1. ZnAg₄ in Immm: DFT (r2SCAN) σ_abs/V for a small spherical nanoparticle in water at λ = 400–700 nm 28 μm²/μm³, σ_abs/V for a small spherical nanoparticle in water at λ = 700–1350 nm 0.77 μm²/μm³
2. PdNiSi in P6̄2m: DFT (r2SCAN) σ_abs/V for a small spherical nanoparticle in water at λ = 400–700 nm 15 μm²/μm³, σ_abs/V for a small spherical nanoparticle in water at λ = 700–1350 nm 4.2 μm²/μm³
3. Zn₆AuPt in R3̄m: DFT (r2SCAN) σ_abs/V for a small spherical nanoparticle in water at λ = 400–700 nm 15 μm²/μm³, σ_abs/V for a small spherical nanoparticle in water at λ = 700–1350 nm 3.6 μm²/μm³
4. Na2Sn3Te6 in C2/m: r2SCAN+rVV10 σ_abs/V for a small spherical nanoparticle in water at λ = 400–700 nm 8.7 μm²/μm³, σ_abs/V for a small spherical nanoparticle in water at λ = 700–1350 nm 4.9 μm²/μm³
5. In₃Hf₂Mg₃ in Pmmm: DFT (r2SCAN) σ_abs/V for a small spherical nanoparticle in water at λ = 400–700 nm 14 μm²/μm³, σ_abs/V for a small spherical nanoparticle in water at λ = 700–1350 nm 4.6 μm²/μm³
6. IrNiCo in Imm2: DFT (r2SCAN) σ_abs/V for a small spherical nanoparticle in water at λ = 400–700 nm 10 μm²/μm³, σ_abs/V for a small spherical nanoparticle in water at λ = 700–1350 nm 2.9 μm²/μm³
7. SmCo2Si2 in I4/mmm: DFT (r2SCAN) σ_abs/V for a small spherical nanoparticle in water at λ = 400–700 nm 17 μm²/μm³, σ_abs/V for a small spherical nanoparticle in water at λ = 700–1350 nm 7.8 μm²/μm³
8. Sr2PdPtN in P4/mmm: DFT (r2SCAN) σ_abs/V for a small spherical nanoparticle in water at λ = 400–700 nm 24 μm²/μm³, σ_abs/V for a small spherical nanoparticle in water at λ = 700–1350 nm 4.2 μm²/μm³
9. SnTi₄N₂Se in P6̄m2: DFT (r2SCAN) σ_abs/V for a small spherical nanoparticle in water at λ = 400–700 nm 17 μm²/μm³, σ_abs/V for a small spherical nanoparticle in water at λ = 700–1350 nm 5.7 μm²/μm³
10. Y4Pd3Al16 in P4/mmm: DFT (r2SCAN) σ_abs/V for a small spherical nanoparticle in water at λ = 400–700 nm 11 μm²/μm³, σ_abs/V for a small spherical nanoparticle in water at λ = 700–1350 nm 3.9 μm²/μm³
11. In₂ZnIr₂RhY₃ in Amm2: DFT (r2SCAN) σ_abs/V for a small spherical nanoparticle in water at λ = 400–700 nm 16 μm²/μm³, σ_abs/V for a small spherical nanoparticle in water at λ = 700–1350 nm 5.2 μm²/μm³
12. Ir₃Ge₂ in Cmcm: DFT (r2SCAN) σ_abs/V for a small spherical nanoparticle in water at λ = 400–700 nm 11 μm²/μm³, σ_abs/V for a small spherical nanoparticle in water at λ = 700–1350 nm 4.2 μm²/μm³
13. RhPt3Sn4 in P2/m: DFT (r2SCAN) σ_abs/V for a small spherical nanoparticle in water at λ = 400–700 nm 18 μm²/μm³, σ_abs/V for a small spherical nanoparticle in water at λ = 700–1350 nm 7.2 μm²/μm³
14. Ca₈As₅S in I4̄: r2SCAN+rVV10 σ_abs/V for a small spherical nanoparticle in water at λ = 400–700 nm 3.9 μm²/μm³, σ_abs/V for a small spherical nanoparticle in water at λ = 700–1350 nm 4.7 μm²/μm³
15. Ba2Ga5Ge3 in Ibam: DFT (r2SCAN) σ_abs/V for a small spherical nanoparticle in water at λ = 400–700 nm 11 μm²/μm³, σ_abs/V for a small spherical nanoparticle in water at λ = 700–1350 nm 4.6 μm²/μm³
16. AuCu₄Ca in F4̄3m: DFT (r2SCAN) σ_abs/V for a small spherical nanoparticle in water at λ = 400–700 nm 21 μm²/μm³, σ_abs/V for a small spherical nanoparticle in water at λ = 700–1350 nm 4.6 μm²/μm³
17. ZnCu₄La₂Si₃ in P4̄m2: DFT (r2SCAN) σ_abs/V for a small spherical nanoparticle in water at λ = 400–700 nm 18 μm²/μm³, σ_abs/V for a small spherical nanoparticle in water at λ = 700–1350 nm 7.6 μm²/μm³
18. NiSiTe in Pca21: DFT (r2SCAN) σ_abs/V for a small spherical nanoparticle in water at λ = 400–700 nm 7.3 μm²/μm³, σ_abs/V for a small spherical nanoparticle in water at λ = 700–1350 nm 1.9 μm²/μm³
19. RhCoW₂ in P4/mmm: DFT (r2SCAN) σ_abs/V for a small spherical nanoparticle in water at λ = 400–700 nm 9.0 μm²/μm³, σ_abs/V for a small spherical nanoparticle in water at λ = 700–1350 nm 3.7 μm²/μm³
20. SnIn₄Ag₃Ba₂ in P4̄m2: DFT (r2SCAN) σ_abs/V for a small spherical nanoparticle in water at λ = 400–700 nm 19 μm²/μm³, σ_abs/V for a small spherical nanoparticle in water at λ = 700–1350 nm 6.8 μm²/μm³
21. ZnAg₂ in I4/mmm: DFT (r2SCAN) σ_abs/V for a small spherical nanoparticle in water at λ = 400–700 nm 27 μm²/μm³, σ_abs/V for a small spherical nanoparticle in water at λ = 700–1350 nm 0.63 μm²/μm³
22. AlAuPdMn in F4̄3m: DFT (r2SCAN) σ_abs/V for a small spherical nanoparticle in water at λ = 400–700 nm 32 μm²/μm³, σ_abs/V for a small spherical nanoparticle in water at λ = 700–1350 nm 2.8 μm²/μm³
23. PdNa₂Br₅ in Cmcm: r2SCAN+rVV10 σ_abs/V for a small spherical nanoparticle in water at λ = 400–700 nm 19 μm²/μm³, σ_abs/V for a small spherical nanoparticle in water at λ = 700–1350 nm 17 μm²/μm³
24. Pd₉Nb₂Sc in I4/mmm: DFT (r2SCAN) σ_abs/V for a small spherical nanoparticle in water at λ = 400–700 nm 7.5 μm²/μm³, σ_abs/V for a small spherical nanoparticle in water at λ = 700–1350 nm 3.4 μm²/μm³